Computed values

According to r²SCAN, B4 C3 Ni4 Y3 [I4/mmm] (r2SCAN-relaxed structure) has a ⟨v_F⟩ of 4.24 ×10⁵ m/s. At the HSE06 level, SrPt2As2 [P4/nmm] (r2SCAN structure) shows a ⟨v_F⟩ of 6.55 ×10⁵ m/s. At the PBEsol level, α-tantalum hemicarbide (r2SCAN-relaxed structure) shows a ⟨v_F⟩ of 5.97 ×10⁵ m/s. According to r²SCAN, B2 YIn [Pm3̄m] (r2SCAN-relaxed structure) has a ⟨v_F⟩ of 6.48 ×10⁵ m/s. According to HSE06, Cr3Si-type V₃As (r2SCAN-relaxed structure) (remark: this method found a gap on its coarse mesh, which may be false) has a ⟨v_F⟩ of 3.32 ×10⁵ m/s. At the PBEsol level, Pd5 Sr1 [P6/mmm] (r2SCAN-relaxed structure) shows a ⟨v_F⟩ of 4.33 ×10⁵ m/s. According to r2SCAN+SOC, rock-salt niobium carbide [Fm3̄m] (r2SCAN-relaxed structure) has a ⟨v_F⟩ of 8.58 ×10⁵ m/s. According to HSE06, Nb4CoSi [P4/mcc] (r2SCAN structure) has a ⟨v_F⟩ of 2.98 ×10⁵ m/s.